First-principles data

Formula	Space group	System	Functional	Remark	Result
VWMn₄	P3̄m1	-	r²SCAN	-	elastic constant C33 468.3 GPa; elastic constant C44 80.82 GPa; Poisson's ratio (Hill average) 0.355; longitudinal speed of sound in a polycrystal 6.322 km/s; transverse speed of sound in a polycrystal 2.995 km/s; elastic Debye temperature 440.2 K
CaNi₃Si₂	P6/mmm	biaxial ε_∥ = -2%, (101̄0) plane	PET-OMat-S (machine-learned potential)	-	volume 13.7 Å³ per atom
Ni₈Zn	I4/mmm	uniaxial [110] strain of -1%	PBEsol	-	lattice constant a 7.373 Å; lattice constant c 3.500 Å; density 9.338 g/cm³; mean distance to the nearest neighbour 2.434 Å; shortest distance from Ni to its first shell of neighbours 2.425 Å; longest distance from Ni to its first shell of neighbours 2.493 Å
MnNi₂Al₄	R3̄m	-	PBEsol	-	volume 13.2 Å³ per atom
Zr3VSi4C8	P1	-	SevenNet-l3i5 (machine-learned potential)	-	shear modulus (Hill average) 66.54 GPa; Young's modulus (Hill average) 179.0 GPa; Poisson's ratio (Hill average) 0.345; longitudinal speed of sound in a polycrystal 7.984 km/s; transverse speed of sound in a polycrystal 3.885 km/s; elastic Debye temperature 559.2 K
Mg₂AsN₃	Cmc2₁	-	HSE06	-	theoretical band gap 4.15 eV
lacunar spinel Nb₄GaS₈	-	at 8 GPa	r²SCAN	-	density of states within about 0.4 eV of the Fermi level 0.451 states/eV per atom
GaAl₂B₂P₅	R3m	-	PET-MAD-S 1.6 (machine-learned potential)	-	elastic constant C44 60.48 GPa; Poisson's ratio (Hill average) 0.229; Vickers hardness (empirical estimate) 10.36 GPa; longitudinal speed of sound in a polycrystal 8.103 km/s; transverse speed of sound in a polycrystal 4.806 km/s; elastic Debye temperature 619.0 K
K₃BAs₂	C2/c	-	rSCAN	-	hole mass (harmonic mean over directions) 1.005 m_e
Na₂HgSiSSe₃	Cm	-	PBEsol	doubtful	hole mass (harmonic mean over directions) 0.883 m_e
Ca₁₀N₄SeS₃	P1	-	SCAN	doubtful: it includes the strain energy of another functional's geometry	formation energy -1.56 eV per atom
carbon ditelluride	Pnma	-	r2SCAN+D3(BJ)	-	volume 34.9 Å³ per atom
TaRu₄Al₃	P4/mmm	-	OFR2	-	formation energy -0.70 eV per atom
4Hb-tantalum disulfide	P6₃/mmc	+1.5% (0001) biaxial strain, out-of-plane dimension fixed	HSE06+D3(BJ)	-	density of states within about 0.4 eV of the Fermi level 0.433 states/eV per atom
Cs₂WI₆	Fm3̄m	-	PET-OMat-S (machine-learned potential)	-	formation energy -0.88 eV per atom
HfPdCuIn	F4̄3m	-	MS2	-	density of states within about 0.2 eV of the Fermi level 0.373 states/eV per atom; mean Fermi velocity 5.313 10⁵ m/s
Ge₂Si₁₁C	Imm2	biaxial ε_∥ = +1.6%, (100) plane	PBEsol	-	density of states within about 0.4 eV of the Fermi level 0.083 states/eV per atom; energy relative to the unstrained cell 5.927 meV/atom; mean in-plane stress, positive in tension 3.108 GPa
copper carbodiimide	P6₃/mmc	-	HSE06	-	density of states within about 0.2 eV of the Fermi level 0.476 states/eV per atom
Y₃Zn₂In₃	P6̄2m	-	HSE06	doubtful: it relaxed to a cell whose proportions differ from the given one's by over 8%	theoretical band gap 0.00 eV
CClN	Pmmn	at 1.5 GPa	HSE06+D3	-	theoretical band gap 7.02 eV
Au2AsPO8	P-4	-	MACE-MPA-0 (machine-learned potential)	-	volume 14.1 Å³ per atom
Ni3Cu5	P4mm	-	r²SCAN	-	lattice constant a 3.526 Å; lattice constant c 7.095 Å; density 9.294 g/cm³; mean distance to the nearest neighbour 2.477 Å; shortest distance from Ni to its first shell of neighbours 2.458 Å; longest distance from Ni to its first shell of neighbours 2.519 Å
Ce₂HfO₆	P3̄m1	-	r2SCAN+rVV10	-	formation energy -3.82 eV per atom
Cs2Hg2Br2I3Cl	Pm	-	LDA	doubtful	hole mass (harmonic mean over directions) 1.736 m_e